- CrB-type ZrSi, Al atom occupying a Si lattice site, 1 in 12: r2SCAN D(E) averaged from about 0.4 eV below to about 0.4 eV above E_F 0.302 states/eV per atom